First-principles data

double perovskite Sr2AlTaO6 in Fm-3m / SCAN0 / calculated widest gap near the Fermi level 6.279 eV / calculated gap between filled and empty levels 6.279 eV
half-Heusler TaCoSn in F-43m / GGA-PBEsol / elastic constant C44 81.22 GPa / Poisson's ratio (Hill average) 0.282 / longitudinal speed of sound in a polycrystal 5.122 km/s / transverse speed of sound in a polycrystal 2.821 km/s / elastic Debye temperature 363.9 K
CoPt3Cu2 in Pmm2, neutral vacant cobalt site, 36-atom supercell, referenced to the pure elements / r²SCAN / formation energy 0.94 eV
Hf6GeAs2 in P31m / r²SCAN / lattice constant a 7.226 Å / lattice constant c 3.812 Å
KSmS2 in R-3m, (11-20) surface, 4.1 Å film / PBEsol+SOC / density of states within about 0.2 eV of the Fermi level 1.980 states/eV per atom / largest spin moment on one atom 5.117 μB / largest orbital moment on one atom, in size 2.075 μB
Bi2Pd(110) slab in Fm-3m, film thickness 9.5 Å / MGGAC / work function 4.30 eV
Cu4CrFeSi2Se8 in Amm2 / MACE-MPA-0 (machine-learned potential) / volume 21.9 Å³/atom
ScZrZn2 in Fm-3m / WC / density of states within about 0.2 eV of the Fermi level 0.933 states/eV per atom / mean Fermi velocity 2.491 10⁵ m/s
Al5As2P2Sb in Imm2 / r²SCAN / volume 23.0 Å³/atom
Ba3CaMg in Cmcm / OFR2 (remark: doubtful: it includes the strain energy of another functional's geometry) / formation energy 0.04 eV/atom
CaLa2ZrO6(11-20) slab in R-3, film thickness 11.9 Å / r²SCAN / surface energy 1.02 J/m2
Y3Sc2AlN6 in Cm / HSE / formation energy -1.69 eV/atom
Sr4Mg3Al(110) slab in P4/mmm, film thickness 5.7 Å / r²SCAN / work function 2.61 eV
ferroelectric LiNbO3 / r2SCAN+SOC / calculated widest gap near the Fermi level 3.948 eV / calculated gap between filled and empty levels 3.948 eV; vs lab value: band gap = 3.9 eV
Sr3CoZnO6 in R-3c, zinc-site aluminum, on 1 of 4 sublattice sites / GGA-PBEsol / density of states within about 0.4 eV of the Fermi level 0.355 states/eV per atom / largest spin moment on one atom 0.624 μB
AlB2-type MnB2 in P6/mmm, manganese-site zinc, on 1 of 8 sublattice sites / DFT-LDA (remark: doubtful: it includes the strain energy of another functional's geometry) / substitution energy 3.42 eV